First-principles data

- GeSi₁₃ in R3m, biaxially strained by +1% in the (0001) plane: PBE hole mass (harmonic mean over directions) 0.215 m_e, energy relative to the unstrained cell 2.688 meV/atom, mean in-plane stress, positive in tension 2.047 GPa
- C₂SiSn in P4̄m2, biaxially strained by +3% in the (110) plane: PBE lowest optical phonon at the zone centre (negative if imaginary) 229.5 cm⁻¹
- Cu₂GeO₂ in C2/c: r2SCAN (remark: doubtful: it includes the strain energy of another functional's geometry) formation energy -0.73 eV per atom
- ScGe2SbTe5 in P3m1, +2% biaxial strain in the (0001) plane: rev-vdW-DF2 strain normal to the (0001) plane -1.644 %
- O₂Si in P6₂22, biaxially strained by -1.2% in the (0001) plane: HSE06@PBE calculated band gap 7.47 eV [experiment: unstrained O2Si (amorphous): band gap 8.9 eV (approximate)]
- MoN₂W in P3̄m1, uniaxial ε_[11̄00] = -4.5%, ε_⊥ = 0: PET-OMat-S (machine-learned potential) energy relative to the unstrained cell 41.83 meV/atom, uniaxial stress, positive in tension -30.95 GPa
- InN₂Sc in R3̄m, under uniaxial strain of +1.5% in the [0001] direction: GLLB-SC calculated smallest direct gap 3.433 eV
- Ge₅Si₂Sn in P3m1: r²SCAN+SOC formation energy 0.06 eV per atom
- CrHfN₂ in P3̄m1: AM05 density of states within about 0.2 eV of the Fermi level 0.354 states/eV per atom, mean Fermi velocity 3.718 10⁵ m/s, spin polarisation near the Fermi level 26.60 %, largest spin moment on one atom 2.332 μB
- Br₆CuFeK₂ in P4/mmm: PBE (remark: doubtful) largest spin moment on one atom 3.602 μB
- AlAsGaP in Pmm2: LDA volume 21.3 Å³ per atom
- Si₃Sn₅ in P3m1: PBE (remark: doubtful: it includes the strain energy of another functional's geometry) formation energy 0.20 eV per atom